With DFT-r2SCAN, we obtain for [010](001) slip in gallium sesquioxide [C2/m, No. 12] (glide-plane interlayer distance 0.72 Å, b the shortest and a the longest cell axis) (remark: not checked against measurements) a γ_usf, relaxed parallel as well as perpendicular to the slip plane of 520 mJ/m² and a normalized displacement at the GSFE curve maximum, with sideways relaxation also allowed of 0.5.
With transition-state theory on r2SCAN+rVV10 with PBEsol's prefactor, we obtain for a single Ir adatom at a B step (with a triangular microfacet), with Ni in every second site of its edge, of Ir(111) (remark: this method missed its lab check on barriers; the adatom is metastable, as it's lower once it enters or rearranges the surface; the slab's magnetism may be an artefact; the added element's arrangement is assumed) a single-path rate of terrace migration by hopping at 25 °C of 3.4e+06 s⁻¹, a single-path rate of terrace migration by hopping at 100 °C of 5.1e+07 s⁻¹, a single-path rate of terrace migration by hopping at 250 °C of 1.2e+09 s⁻¹ and a single-path rate of terrace migration by hopping at 400 °C of 6.5e+09 s⁻¹.